compound  symmetry  functional  remark  energy relative to the composition-weighted average of Sc2Se2Te and Ga2Se2Te in their Immm forms [meV/atom]
monoclinic Ga3ScSe4Te2  C2  DFT-PBEsol  doubtful: the cell and its end members may not have kept one structure  57.49
monoclinic GaSc3Se4Te2  C2  PET-OMAD-S (machine-learned potential)  doubtful: the cell and its end members may not have kept one structure  48.16